Computed values

Q: What does PBEsol on r²SCAN+rVV10 geometries give for the Mo/o-Hf0.5Zr0.5O2/Mo stack in short circuit ((001)-oriented Pca2_1 film, (110)-oriented metal) (8 cation planes thick, ordered alloy, bcc Mo strained to fit the film, abrupt single-domain model, polarization counted from cubic fluorite, with 1/2 O removed and 1/2 F added for each outermost cation at its top interface, polarized away from the top interface) (remark: not checked against measurements)?
A: The Ez in the film (+z along the out-of-plane polarization) is 0.2 MV/cm.

Task: estimate the PBEsol on r²SCAN+rVV10 geometries result for a wurtzite-phase Al0.67Sc0.33N(0001) layer between two molybdenum (110) contacts held at the same potential (8 cation planes thick, ordered alloy with zigzag chains of the rarer cation, bcc Mo strained to fit the film, abrupt single-domain model, with Ta in place of the metal of the electrode's first plane at its top interface, polarized away from the top interface) (remark: not checked against measurements).
Answer: Ez in the film (+z along the out-of-plane polarization) 3.7 MV/cm